Simulation summary

We ran HISS on the (11-20) facet of ordered In0.25Ga0.75P0.75As0.25 (R3m) (slab thickness = 9.9 Å) and found that its calculated min. direct gap is 2.131 eV.
We ran DFT-PBEsol on the (100) facet of BaMgS2 (Pmmn) (slab thickness = 12.5 Å) and found that its conduction band minimum below the vacuum level is 2.15 eV.
We ran HSEsol on the (110) facet of Ti2Nb3N5 (I4/mmm) (slab thickness = 6.5 Å) and found that its calculated bandgap is 0.00 eV.
We ran hybrid DFT (HSE06) on Mn on the vanadium site (Mn_V) in paramontroseite vanadium(IV) oxide (12.5% Mn doping) and found that its total magnetization of the cell is 10 Bohr magnetons and its max. atomic spin moment m_s is 3.089 Bohr magnetons.
We ran optB88-vdW on AlPO4 (Cmcm) and found that its calculated largest E_g near the Fermi energy is 5.350 eV and its calculated energy gap between occupied and unoccupied states is 5.350 eV. Experimentally, AlPO4 (phase not stated) has an optical gap of 8.1 eV.
We ran DFT (r2SCAN) on a neutral Mo vacancy in BaMo6Te8 (R-3) (30-atom cell) and found that its mean outward NN displacement Δr around the defect is -0.030 Å and its maximum atomic displacement in the host lattice is 0.262 Å.
When a (110)-oriented film of RhPt2Al3 (ca. 8 Å thick, outermost aluminum exchanged for copper) is calculated with DFT (r2SCAN), the calculated bandgap is 0.00 eV.
We ran vdW-DF3-opt2 on La2FeIr3P4 (P-4m2) and found that its DOS near E_F (about ±0.4 eV) is 0.548 states/eV per atom.
We ran DFT (LDA) on L10 VIr (P4/mmm) and found that its DOS near E_F (about ±0.4 eV) is 1.100 states/eV per atom.
When Ca3AuIn3SiGe (P-6) is calculated with PET-MAD-S 1.6 (machine-learned potential), the bulk modulus B is 56 GPa.
We ran DFT-PBEsol on the (11-20) surface of Sn2AsTe (R3m) (8.2 Å film) and found that its vacuum work function is 4.62 eV.
We ran hybrid DFT (HSE06) on a (110)-oriented film of Co2ZnSi (~11 Å thick, indexed on the ordered crystal's axes, outermost Co replaced by Ni) (remark: doubtful) and found that its max. atomic spin moment m_s is 1.310 Bohr magnetons.
When IrCoNiAl3 (Amm2) is calculated with DFT-PBEsol, the DOS near E_F (about ±0.2 eV) is 0.524 states/eV per atom, the spin polarisation in the vicinity of the Fermi level is -4.80 % and the max. atomic spin moment m_s is 0.259 Bohr magnetons.
When Co2NiAg (I4/mmm) is calculated with DFT-PBEsol, the net magnetization is 0.99 μB/atom.
We ran DFT (r2SCAN) on the (11-20) facet of Cr2AlC (chromium aluminium carbide) (R-3m) (slab thickness = 7.0 Å) and found that its vacuum work function is 4.17 eV.
We ran r2SCAN+SOC on the (100) facet of PdAg3 (Pmmn) (slab thickness = 4.7 Å) and found that its surface energy per unit area is 1.06 J/m2.
We ran hybrid DFT (HSE06) on Se on the C site (Se_C) in vanadium aluminium carbide MAX phase (P63/mmc) (substituted fraction x = 1/8) (remark: doubtful: it includes the strain energy of another functional's geometry) and found that its ΔE_sub is 4.45 eV.
We ran GFN1-xTB (tight binding) on Bi4SSe5 (Cm) and found that its atomic volume is 25.1 Å^3/atom.
We ran DFT-PBEsol on Zr3Au2In (P4/mmm) and found that its DOS near E_F (about ±0.2 eV) is 0.861 states/eV per atom, its polycrystalline shear modulus in the Voigt-Reuss-Hill approximation is 43.47 GPa, its VRH-averaged elastic modulus E is 116.9 GPa, its elastic modulus C11 is 144.0 GPa, its elastic modulus C12 is 101.3 GPa and its elastic modulus C13 is 119.4 GPa.
We ran DFT-PBEsol on Sb on the Sn site (Sb_Sn) in HgSnSe (P3m1) (substituted fraction x = 1/9) and found that its calculated energy gap between occupied and unoccupied states is 0.000 eV.
We ran HISS on the (100) surface of ZrRu2Si2 (I4/mmm) (6.1 Å film) and found that its DOS near E_F (about ±0.2 eV) is 0.425 states/eV per atom.
When the (001) facet of C54 RuAl2 (slab thickness = 11.0 Å) is calculated with DFT (r2SCAN), the mean nearest-neighbor separation is 2.559 Å, the geometric slab thickness excluding atomic radii is 8.927 Å and the shortest nearest-neighbor distance is 2.506 Å.
We ran MACE-MPA-0 (machine-learned potential) on ZrW2Mo3N6 (P312) and found that its enthalpy of formation is -0.45 eV/atom.
We ran MACE-MPA-0 (machine-learned potential) on Mn2CoNi (C2/m) and found that its θ_D from elastic constants is 429.0 K.
We ran DFT (r2SCAN) on the (110) facet of quaternary Heusler CrFeCoGe (F-43m) (slab thickness = 4.0 Å) and found that its DOS near E_F (about ±0.2 eV) is 1.065 states/eV per atom, its spin polarisation in the vicinity of the Fermi level is 11.52 % and its max. atomic spin moment m_s is 2.111 Bohr magnetons.
We ran DFT-PBEsol on the (100) facet of BaCuSi (P4/nmm) (slab thickness = 4.2 Å) (remark: doubtful) and found that its DOS near E_F (about ±0.2 eV) is 0.490 states/eV per atom.
We ran SG4 on a neutral Hf-on-Pt antisite in HfPtNiZn (I-4m2) (32-atom cell) and found that its DOS near E_F (about ±0.4 eV) is 0.538 states/eV per atom.
We ran DFT (LDA) on Se on the Te site (Se_Te) in CuSbTe (P213) (substituted fraction x = 1/8) and found that its DOS near E_F (about ±0.4 eV) is 0.496 states/eV per atom.
When a neutral Hg-site vacancy (V_Hg) in ordered Cd0.25Hg0.25Zn0.5Se (P-42m) (32-atom supercell, elemental reference states) is calculated with hybrid DFT (HSE06) (remark: doubtful: it includes the strain energy of another functional's geometry), the defect formation enthalpy ΔH_f is 3.11 eV.
We ran PBE0-1/3 on Ga6PAs5 (C2) and found that its calculated bandgap is 2.78 eV.
When SnPbTi2O6 (I4mm) is calculated with DFT-PBEsol, the bulk modulus B is 73 GPa.
When Sn5CdTeSe5 (Cm) is calculated with PET-MAD-S 1.6 (machine-learned potential), the enthalpy of formation is -0.42 eV/atom.